Computed values

crystal & symmetry & experimental value & method & formation energy [eV per atom] \\
\hline
Hf2ZrMo & P4/mmm & - & r²SCAN & 0.03 \\
TlGaSb2O8 & Cmmm & - & r²SCAN & -1.47 \\
Fe$_{4}$Si$_{6}$Sr & I-42m & - & r²SCAN & -0.10 \\
EuF$_{7}$Sn & P2$_{1}$/c & - & r²SCAN & -3.30 \\
Ca$_{3}$Ga$_{2}$Pd$_{3}$ & Cmcm & - & r²SCAN & -0.75 \\
AgBa$_{12}$Pd$_{5}$ & C2/m & - & r2SCAN+rVV10 & -0.36 \\
AmF$_{10}$K$_{4}$ & C2/m & - & r²SCAN & -2.90 \\
Be$_{3}$Ge$_{3}$Mn$_{4}$O$_{12}$S & P-43n & - & r2SCAN+U & -2.21 \\
Cl$_{12}$La$_{7}$Sn & R-3 & - & r2SCAN+rVV10 & -2.34 \\
Ge$_{2}$SSe$_{2}$Sn & Cmc2$_{1}$ & - & r2SCAN+rVV10 & -0.17 \\
Br$_{3}$Np & P6$_{3}$/m & formation enthalpy -725 kJ/mol (hexagonal, 298 K) & r2SCAN+U & -1.98 \\
Mn$_{3}$NiO$_{24}$P$_{6}$Sn$_{2}$ & P1 & - & r2SCAN+U & -2.18 \\
In$_{4}$MgSr & Immm & - & r²SCAN & -0.34 \\
Co$_{2}$InY$_{2}$ & Cmmm & - & r²SCAN & -0.34 \\
BiNp$_{2}$Rb$_{3}$Se$_{6}$ & C2/m & - & r2SCAN+rVV10 & -1.50 \\
C7H3NO4Zn & Pna21 & - & r2SCAN+rVV10 & -0.55 \\
Pd$_{6}$V$_{2}$Zn & Fmmm & - & r²SCAN & -0.27 \\
Au$_{6}$Cu$_{2}$Pt & C2/m & - & r²SCAN & -0.01 \\
Sr6CaMg & I4/mmm & - & r²SCAN & 0.03 \\
AlGaMn & P4$_{2}$/mmc & - & r²SCAN & -0.17 \\
MgMn$_{3}$Pt$_{12}$ & P4/mmm & - & r²SCAN & -0.54 \\
NpSbS & P4/nmm & - & r²SCAN & -1.51 \\
GaMgPd$_{2}$ & Fm-3m & - & r²SCAN & -0.71 \\
Cs$_{2}$Ho$_{2}$NpSe$_{6}$ & C2/m & - & r2SCAN+rVV10 & -1.94 \\
AuCl$_{6}$InNa$_{2}$ & P1 & - & r2SCAN+rVV10 & -1.46 \\
Y2CuPdO6 & P21/c & - & r2SCAN+U & -2.35 \\
P$_{2}$S$_{5}$ & C2/c & P4S10 (P-1): formation enthalpy -308.9 kJ/mol (298 K) & r2SCAN+rVV10 & -0.17 \\
PdAu2Ga8 & C2/m & - & r²SCAN & -0.16 \\
TiW$_{2}$ & I4/mmm & - & r²SCAN & -0.03 \\
HfRu$_{6}$Ta$_{5}$ & Cmmm & - & r²SCAN & -0.43 \\
AlTaTi & P6$_{3}$/mmc & - & r²SCAN & -0.35 \\
YbMo6Se8 & R-3 & - & r²SCAN & -0.83 \\